Computed values

With PET-MAD-S 1.6 (machine-learned potential), we obtain for CdMgS₂ (112̄0) (space group P3m1, trigonal) (film thickness 8.2 Å) an E_surf of 0.52 J m-2.

Calculations on the (110) surface of Mn (manganese) (space group Fm3̄m, cubic) (film thickness 16.1 Å) with GGA-PBE (remark: doubtful) yield an E_surf of 2.96 J m-2.

Calculations on BaSiN₂ (001) (space group Cmce, orthorhombic) (film thickness 3.8 Å) with SevenNet-0 (machine-learned potential) yield an E_surf of 0.91 J m-2.

With vdW-DF-C09, we obtain for Ga₂NP (112̄0) (space group P3m1, trigonal) (film thickness 3.5 Å) (remark: doubtful: it includes the strain energy of another functional's geometry) an E_surf of 0.63 J m-2.

With r²SCAN, we obtain for the (010) surface of MoPAs (space group Cmc21) (5.8 Å film) (remark: doubtful: it includes the strain energy of another functional's geometry) an E_surf of 1.06 J m-2.

With MEAM (force field), we obtain for face-centered cubic nickel (001) (film thickness 3.5 Å) an E_surf of 1.93 J m-2. In experiments on Ni (fcc, Fm-3m), the mean surface energy is 1.8 J/m².

Calculations on the (101̄0) surface of cinnabar (mercury sulfide) (film thickness 11.9 Å) with GGA-PBEsol yield an E_surf of 0.37 J m-2.

Calculations on Si₂CGe (112̄0) (space group P3m1, trigonal) (film thickness 8.7 Å) with GGA-PBE yield an E_surf of 0.23 J m-2.

Calculations on the (11-20) surface of Co2Pd (space group P-3m1) (6.6 Å film) with GGA-PBE yield an E_surf of 1.82 J m-2.

Calculations on the (010) surface of CoCuAl2 (space group Pmn21) (9.4 Å film) with GGA-PBEsol yield an E_surf of 1.74 J m-2.

Calculations on GaBAs₂ (112̄0) (space group R3m, rhombohedral) (film thickness 3.7 Å) with PBE+D3(BJ) (remark: doubtful: it includes the strain energy of another functional's geometry) yield an E_surf of 0.64 J m-2.

Calculations on the (11-20) surface of GaAlO3 (space group R3c) (7.3 Å film) with GGA-PBEsol yield an E_surf of 1.78 J m-2.

With vdW-DF-C09, we obtain for the (110) surface of zinc-blende GaAs (space group F-43m) (4.0 Å film) an E_surf of 0.68 J m-2. Experimentally, it has a surface energy of 0.86 J/m² (zinc-blende, (110) face).

With GGA-PBEsol, we obtain for the (010) surface of Cd5HgSe3Te3 (space group Cm) (6.7 Å film) an E_surf of 0.31 J m-2.

Calculations on CoIrGeSi (100) (space group P2₁, monoclinic) (film thickness 4.6 Å) with r²SCAN (remark: doubtful: it includes the strain energy of another functional's geometry) yield an E_surf of 1.59 J m-2.

Calculations on the (11-20) surface of wurtzite InN (space group P63mc) (9.0 Å film) with PET-OMAD-S+D3(BJ) (machine-learned potential) yield an E_surf of 1.80 J m-2.

With EAM (force field), we obtain for the (101) surface of AgAu (space group P4/mmm) (14.1 Å film) an E_surf of 0.95 J m-2.

Calculations on ZnMg₂O₃ (010) (space group Immm, orthorhombic) (film thickness 6.4 Å) with SevenNet-0 (machine-learned potential) yield an E_surf of 0.82 J m-2.

With PET-MAD-S 1.6 (machine-learned potential), we obtain for the (001) surface of rock-salt NbC (space group Fm-3m) (6.7 Å film) an E_surf of 1.50 J m-2. Experimentally, NbC (Fm-3m) has a mean surface energy of 2.35 J/m².

With GGA-PBEsol, we obtain for NiTiSi₂ (100) (space group Pmn2₁, orthorhombic) (film thickness 3.8 Å) an E_surf of 1.70 J m-2.

Calculations on Nb₃Ta (110) (space group Fm3̄m, cubic) (film thickness 9.4 Å) with r2SCAN+rVV10 (remark: doubtful: it includes the strain energy of another functional's geometry) yield an E_surf of 2.55 J m-2.

With LDA, we obtain for the (0001) surface of Sc2O3 (space group R-3c) (9.4 Å film) (remark: doubtful: it includes the strain energy of another functional's geometry) an E_surf of 1.43 J m-2.

Calculations on the (11-20) surface of MgZnO2 (space group P3m1) (6.5 Å film) with SevenNet-0+D3(BJ) (machine-learned potential) yield an E_surf of 1.44 J m-2.

Calculations on MnTiSi₂ (100) (space group Pmn2₁, orthorhombic) (film thickness 7.5 Å) with GGA-PBEsol yield an E_surf of 2.10 J m-2.

With PET-OMAD-S (machine-learned potential), we obtain for HgCdSSe (112̄0) (space group R3m, rhombohedral) (film thickness 8.6 Å) an E_surf of 0.26 J m-2.

Calculations on Al₂Ru (100) (space group I4/mmm, tetragonal) (film thickness 6.3 Å) with GGA-PBE yield an E_surf of 2.37 J m-2.

With PET-OMAD-S+D3(BJ) (machine-learned potential), we obtain for Al₂InP₃ (010) (space group Imm2, orthorhombic) (film thickness 5.9 Å) an E_surf of 1.30 J m-2.

With LDA, we obtain for GaInSb₂ (112̄0) (space group P3m1, trigonal) (film thickness 9.1 Å) (remark: doubtful: it includes the strain energy of another functional's geometry) an E_surf of 0.46 J m-2.

Calculations on rock-salt indium phosphide (110) (film thickness 9.7 Å) with rSCAN (remark: doubtful: it includes the strain energy of another functional's geometry) yield an E_surf of 0.72 J m-2. Experimentally, InP (F-43m) has a surface energy of 0.86 J/m² (single crystal, (110) face, indentation bend fracture).

With GGA-PBE, we obtain for GeSi₂N₄ (010) (space group P2₁/m, monoclinic) (film thickness 5.9 Å) (remark: doubtful: it includes the strain energy of another functional's geometry) an E_surf of 2.32 J m-2.

Calculations on the (100) surface of PtBi2 (space group I4/mmm) (6.8 Å film) with GGA-PBEsol yield an E_surf of 0.70 J m-2.

With GGA-PBEsol, we obtain for Al₃Cu (110) (space group P4/mmm, tetragonal) (film thickness 5.9 Å) an E_surf of 1.31 J m-2.